When Mg₃Zn₅Te₈ in Pm is calculated with DFT (PBE) (remark: doubtful: it includes the strain energy of another functional's geometry), the total energy with respect to the Pmm2 configuration with 54% unlike-atom pairs is -3.422 meV/atom.